DFT results

Q: What does r²SCAN molecular dynamics give for one impact of a neutral 5 eV Cl atom on rearranged form of amorphous Si3N4 with NH2 and NH (incident along the normal, aimed at a point 0.1 Å from the highest Si atom, on a line that passes 0.60 Å from H 0.7 Å above the top and 0.66 Å from N at the top, slab at 0 K, depths below the host's highest atom, negative above it) (remark: one trajectory, not a mean; a learned potential made the glass)?
A: The depth of the projectile (at 1.3 fs) is -3.66 Å, the depth of the projectile (at 13.3 fs) is -3.01 Å, the depth of the projectile (at 25.3 fs) is -2.37 Å, the depth of the projectile (at 39.2 fs) is -1.75 Å, the depth of the projectile (at 58.4 fs) is -1.15 Å and the depth of the projectile (at 80.2 fs) is -0.60 Å.

Task: estimate the r²SCAN molecular dynamics result for one impact of a neutral 25 eV Ar atom on clean W(110) dosed with 14.2 F atoms per nm² (incident normal to the surface, aimed at a point 0.1 Å from the highest W atom, on a line 1.27 Å from F 1.6 Å above the top and 1.48 Å from F 1.6 Å above the top, slab at 0 K, depths below the host's highest atom, with negative values above it) (remark: one trajectory, not a mean).
Answer: depth of the projectile (at 1.2 fs) -4.55 Å, depth of the projectile (at 7.1 fs) -3.90 Å, depth of the projectile (at 13 fs) -3.26 Å, depth of the projectile (at 20.4 fs) -2.55 Å, depth of the projectile (at 31.1 fs) -1.88 Å and depth of the projectile (at 35.6 fs) -1.76 Å

Q: What does r²SCAN molecular dynamics give for one impact of a neutral 50 eV Ar atom on CH3-passivated Si(111) surface with every top Si atom bonded to one CH3 (perpendicular incidence, path missing H (2.3 Å above the top) by 1.03 Å and H (2.3 Å above the top) by 1.30 Å, slab temperature 0 K, depth origin at the host's highest atom, increasing downward) (remark: the slab is thin for this impact; one trajectory, not a mean)?
A: The depth of the projectile (at 0.8 fs) is -5.07 Å, the depth of the projectile (at 5 fs) is -4.42 Å, the depth of the projectile (at 9.2 fs) is -3.77 Å, the depth of the projectile (at 13.5 fs) is -3.12 Å, the depth of the projectile (at 18 fs) is -2.49 Å and the depth of the projectile (at 22.7 fs) is -1.87 Å.

Q: What does r²SCAN molecular dynamics give for one impact of a neutral 25 eV H atom on clean Ru(0001) surface (normally incident, aimed 0.77 Å from a top-layer Ru atom and 1.30 Å from one 2.0 Å deep, substrate temperature 0 K, depths relative to the highest substrate atom, negative above it) (remark: one trajectory, not a mean; leaves out the loss to the electrons, which may be larger)?
A: The depth of the projectile (at 13.5 fs) is -2.25 Å.